Simulation summary

Within r2SCAN meta-GGA, the nickel gallium silicide Ni₂GaSi [P4/mmm, no. 123] is found to have a permittivity at 633 nm (ε1) of -2.3 and a permittivity at 633 nm (ε2) of 19. the zirconium tin sulfide Zr₅Sn₃S [P6₃/mcm, no. 193] was studied in r2SCAN meta-GGA, where its permittivity at 633 nm (ε1) equals 4.4 and its permittivity at 633 nm (ε2) equals 19. ScAg₂ intermetallic [Cmcm, no. 63] was studied in r2SCAN meta-GGA, where its permittivity at 633 nm (ε1) equals -3.9 and its permittivity at 633 nm (ε2) equals 10. Within r2SCAN meta-GGA, YScPd₂Al₄ intermetallic [Amm2, no. 38] is found to have a permittivity at 633 nm (ε1) of -2.7 and a permittivity at 633 nm (ε2) of 19. Within r2SCAN meta-GGA, Pd₃Au₂Bi intermetallic [Cmmm, no. 65] is found to have a permittivity at 633 nm (ε1) of -1.3 and a permittivity at 633 nm (ε2) of 25. Within r2SCAN meta-GGA, Li₈Pb₃ intermetallic [R3̄m, no. 166] is found to have a permittivity at 633 nm (ε1) of -2.1 and a permittivity at 633 nm (ε2) of 10. Within r2SCAN meta-GGA, Zr3PdS [Cmcm] is found to have a permittivity at 633 nm (ε1) of -5.0 and a permittivity at 633 nm (ε2) of 21. the yttrium scandium sulfide Y₂Sc₃S₇ [C2/m, no. 12] was studied in r2SCAN meta-GGA, where its permittivity at 633 nm (ε1) equals 5.4 and its permittivity at 633 nm (ε2) equals 0.69. Within r2SCAN+rVV10, the bismuth indium selenide BiIn₂Se₄ [Imma, no. 74] is found to have a permittivity at 633 nm (ε1) of 11 and a permittivity at 633 nm (ε2) of 3.5. the scandium gallium boride Sc₂GaB₂ [Cmmm, no. 65] was studied in r2SCAN meta-GGA, where its permittivity at 633 nm (ε1) equals 5.3 and its permittivity at 633 nm (ε2) equals 13. the indium antimonide In₃Sb [P6₃/mmc, no. 194] was studied in r2SCAN+rVV10, where its permittivity at 633 nm (ε1) equals -39 and its permittivity at 633 nm (ε2) equals 37. RhPtAuIn [Pmmm] was studied in r2SCAN meta-GGA, where its permittivity at 633 nm (ε1) equals -5.8 and its permittivity at 633 nm (ε2) equals 22.